First-principles data

## InTaO4 (No. 36)
DFT (PBEsol) results
me*: 0.46 m_e

## SrMg2P2 (No. 139), on the lattice of BaMg2P2
DFT (PBEsol) results
me*: 0.29 m_e